Computed values

With TM, we obtain for In3GaSb4 [I-42m] (remark: doubtful: it includes the strain energy of another functional's geometry) a formation energy of -0.03 eV per atom.
With DFT-HSE06, we obtain for TiTaIrCo5 [Pmm2] a theoretical band gap of 0.00 eV.
With DFT-PBEsol, we obtain for Mn4FePtNi4 [P4mm] (+0.8% biaxial strain parallel to (001)) an average DOS within approximately ±0.2 eV of the Fermi level of 0.856 states/eV per atom, a spin polarisation near the Fermi level of -14.78 %, a maximum atom-resolved spin moment of 3.445 μB, a strain energy of 0.264 meV/atom and a mean biaxial stress (tension positive) of 0.929 GPa.
With SOGGA11, we obtain for LiCa2AgP2 [P-6m2] a theoretical band gap of 0.59 eV.
Calculations on PbSn2HgSe4 [Imma] (ordered, space group Imma, 46% unlike pairs) with DFT-r2SCAN yield a formation energy of -0.39 eV per atom.
With DFT-PBEsol, we obtain for Ba3Be3As2PH3 [R3] (+2.4% biaxial strain parallel to (10-10)) (remark: doubtful: two programs disagree under PBEsol) a harmonic average of the effective mass of holes over crystal directions of 0.882 m_0 and a strain energy of 7.323 meV/atom.
Calculations on InScB2N4 [P3m1] (on the lattice of InAlB2N4) with vdW-DF yield a theoretical band gap of 1.49 eV.
Calculations on C2H6Cl5SeTa [Cmc21] (at 0.5 GPa) with rVV10 yield a harmonic average of the effective mass of holes over crystal directions of 3.244 m_0.
Calculations on Li2MnGeSe4 [I-42m] (magnetic configuration: parallel) with PBEsol+U yield a V/N of 23.7 Å³/atom.
Calculations on TiCoAgAl [I-4m2] with HSE12s (remark: doubtful: it relaxed to a cell whose proportions differ from the given one's by over 8%; without LO-TO splitting) yield a highest-frequency Γ mode without LO–TO splitting of 335 1/cm.
Calculations on Pb2ZrSnO6 [Pm] (-0.75% biaxial strain parallel to (001)) with HSE06@PBE yield a theoretical band gap of 3.66 eV.
With rev-vdW-DF2, we obtain for Hf2Sn3Se10 [C2/m] (biaxially strained by +1.5% in the (001) plane, cell otherwise fixed) an average DOS within approximately ±0.4 eV of the Fermi level of 0.342 states/eV per atom, a strain energy of 2.841 meV/atom and a mean biaxial stress (tension positive) of 1.181 GPa.